First-principles data

ordered Hf5Zn2Al0.5Ga0.5 [Cmmm, #65] by DFT (r2SCAN) → ρ_calc 11.76 g cm⁻³, average nearest-neighbor distance 2.924 Å, cell parameter a 6.073 Å, b 16.41 Å, cell parameter along the c axis 6.072 Å, mean nearest-neighbour (NN) distance of aluminum for a coordination number of 12 3.044 Å
RbSnCl2I [P-1] by DFT-PBEsol → min. optical phonon freq. at Γ (imag. as negative) 11.12 cm⁻¹
Na2MgCoF6 [R3, #146] by DFT-PBEsol → net magnetization 0.30 μB per atom
D019 Ti3In [P63/mmc], (10-10) surface, 10.1 Å film by DFT (LDA) → density of states N(E) averaged over approximately EF ± 0.2 eV 1.521 states/eV per atom
HfSn4S3Se7 [P3m1, #156], H_i^0, 45-atom supercell, elemental reference states by r²SCAN+rVV10 → energy of formation 0.90 eV
RbGaSbH [P3m1, #156] by DFT (r2SCAN) → conduction-band effective mass 0.08 m0
RuCo2Ag [P3m1, #156], (11-20) surface, t_film = 7.9 Å by DFT-PBEsol → density of states N(E) averaged over approximately EF ± 0.2 eV 1.142 states/eV per atom, spin polarization P close to the Fermi level -21.31 %, highest spin magnetic moment among all atomic sites 1.871 μ_B
MnFe3B4 [Pmm2, #25], Mn_Fe^0 (site 2 of 3), 32 atoms per supercell by r²SCAN+rVV10 → density of states N(E) averaged over approximately EF ± 0.4 eV 0.403 states/eV per atom, spin polarization P close to the Fermi level -29.79 %, net magnetic moment of the simulation cell (spin only) 33.5 μ_B, highest spin magnetic moment among all atomic sites 2.507 μ_B
Pd3CuO6 [R3], neutral H interstitial, 40-atom cell by DFT (LDA) → density of states N(E) averaged over approximately EF ± 0.4 eV 0.535 states/eV per atom
L10 CoPt [P4/mmm], Li substituting for Pt, 1 in 16 by DFT-PBEsol → density of states N(E) averaged over approximately EF ± 0.4 eV 1.188 states/eV per atom, spin polarization P close to the Fermi level -55.52 %, net magnetic moment of the simulation cell (spin only) 35.04 μ_B, highest spin magnetic moment among all atomic sites 1.866 μ_B
Pb2CdI6 [P-31m, #162], 2D sheet, thickness of 2 layers by PBEsol+D3(BJ) → ionization potential (IP) 6.29 eV
Sc5In2Al [I4/mmm, #139], Sc_i^0, 32-atom supercell, elemental reference states by SevenNet-l3i5 (machine-learned potential) → energy of formation 1.43 eV